Task: estimate the MACE-MPA-0 (machine-learned potential) result for ZrTiO$_{4}$ (zirconium titanate) (I4$_{1}$/a) (remark: doubtful: the cell and its end members may not have kept one structure).
Answer: formation energy referenced to the P42/nmc phases of ZrO$_{2}$ and TiO$_{2}$ -65.55 meV/atom

Q: What does DFT-HSE06 give for Zr3TiO8 (I-42m) (remark: doubtful: it includes the strain energy of another functional's geometry)?
A: The formation energy referenced to the P42/nmc phases of ZrO$_{2}$ and TiO$_{2}$ is -31.36 meV/atom.

Task: estimate the MS2 result for ZrTi3O8 (I-42m) (remark: doubtful: it includes the strain energy of another functional's geometry).
Answer: formation energy referenced to the P42/nmc phases of ZrO$_{2}$ and TiO$_{2}$ -3.983 meV/atom